First-principles data

FeGa2Al6 (space group P-62m)
functional: PBEsol+DMFT at 600 K with a fixed double counting, paramagnetic
DMFT bandgap E_g in the PM phase: 0.0 eV
correlation-induced mass enhancement calculated with DMFT: 1.50
DMFT electronic specific heat coefficient per formula unit: 15.0 mJ/(mol K²)
largest unscreened (instantaneous) local moment along one axis within DMFT: 1.65 Bohr magnetons
largest long-time local moment (z component, paramagnetic DMFT): 0.37 Bohr magnetons

Fe₅Al₄ (space group No. 139)
functional: r2SCAN+DMFT at 600 K with a fixed double counting, paramagnetic
DMFT bandgap E_g in the PM phase: 0.0 eV
largest unscreened (instantaneous) local moment along one axis within DMFT: 2.31 Bohr magnetons
DMFT local moment m_loc on long timescales: 1.78 Bohr magnetons